* NaBa4V3O12 (space group Im-3m): PBE+U formation energy -2.77 eV per atom
* Ru2PtNiGe4 (space group Pm, monoclinic), biaxially strained by -0.8% in the (001) plane: DFT-PBE longest distance from Ge to its first shell of neighbours 2.880 Å, strain normal to the (001) plane 0.812 %
* copper monoxide (space group P42/mmc, tetragonal): DFT-PBE density of states within about 0.2 eV of the Fermi level 0.566 states/eV per atom, mean Fermi velocity 2.915 10⁵ m/s
* TiSn2PtS8 (space group P2/m, monoclinic), [100] axis strained uniaxially by -1.5%: optB88-vdW density of states within about 0.4 eV of the Fermi level 0.165 states/eV per atom
* InGa2Al3N6 (space group P3m1, trigonal), biaxially strained by -2.4% in the (11-20) plane: PBEsol+D3 calculated band gap 1.20 eV
* Li6CSe (space group P-6m2, hexagonal), pressurized to 3 GPa: RPBE density of states within about 0.2 eV of the Fermi level 0.104 states/eV per atom
* lithium gallium diselenide (space group Pmn21, orthorhombic): PET-OMat-S+D3(BJ) (machine-learned potential) energy relative to the I-42d order 77.61 meV/atom
* CuGaBS4 (space group I-4, tetragonal): WC density of states within about 0.2 eV of the Fermi level 0.495 states/eV per atom